DFT results

TiHf6ScN10 [No. 8] by DFT-r2SCAN -> formation energy per atom -1.88 eV per atom
In15BeAs15Se [No. 160] by HSEsol -> formation energy per atom -0.27 eV per atom
La4Cu2O5Se2 [P-4m2] by DFT-r2SCAN -> formation energy per atom -2.74 eV per atom
Tl4TiO4 [I-4] by DFT-r2SCAN -> formation energy per atom -1.57 eV per atom
Al2Ga2CuLi3Ge8N16 [No. 1] by DFT-r2SCAN -> formation energy per atom -0.56 eV per atom
MnPtSb [F-43m] by DFT-r2SCAN -> formation energy per atom -0.61 eV per atom
ZnLaPO [No. 129] by DFT-r2SCAN -> formation energy per atom -2.09 eV per atom
W3HfNaSi8N16 [No. 187] by DFT-r2SCAN -> formation energy per atom -1.12 eV per atom